PtPd2Ni4 [R3m], (11-20) surface, 5.3 Å film; DFT (PBEsol); surface formation energy 2.24 J/m^2
trigonal Cd<sub>3</sub>STe<sub>2</sub>(11-20) [P3m1], film thickness 8.9 Å; DFT (PBEsol); surface formation energy 0.24 J/m^2
hexagonal RuMoNbC(11-20) [P-6m2], film thickness 4.5 Å; HSE06 hybrid DFT (remark: doubtful: it includes the strain energy of another functional's geometry); surface formation energy 2.79 J/m^2
orthorhombic SnTa<sub>2</sub>Se<sub>4</sub>(100) [Imm2], film thickness 8.5 Å; r2SCAN meta-GGA; surface formation energy 0.83 J/m^2
orthorhombic TaTi(100) [Cmmm], film thickness 6.9 Å; r2SCAN meta-GGA (remark: doubtful: the cells may differ in a second way, such as a distortion that only some of them made, so their differences needn't come from the stated change); surface formation energy 2.26 J/m^2
L10 IrV(101), film thickness 8.7 Å; r2SCAN meta-GGA; surface formation energy 2.43 J/m^2
TaCo2Al [Fm-3m], (110) surface, 8.3 Å film; DFT (PBEsol); surface formation energy 2.41 J/m^2
MgAu2Bi [P4/mmm], (110) surface, 9.7 Å film; DFT (PBEsol); surface formation energy 0.67 J/m^2
hexagonal Nb<sub>4</sub>C<sub>2</sub>SiGe(11-20) [P-6m2], film thickness 6.4 Å; HISS (remark: doubtful: it includes the strain energy of another functional's geometry); surface formation energy 2.63 J/m^2
trirutile Li<sub>2</sub>GeF<sub>6</sub>(100), film thickness 9.2 Å; HISS (remark: doubtful: it includes the strain energy of another functional's geometry); surface formation energy 0.85 J/m^2
B2 IrSc(110) [Pm-3m], film thickness 13.5 Å; DFT (PBEsol); surface formation energy 2.01 J/m^2
tetragonal Pd<sub>4</sub>BaGe<sub>4</sub>(001) [I4/m], film thickness 9.5 Å; r2SCAN meta-GGA; surface formation energy 0.72 J/m^2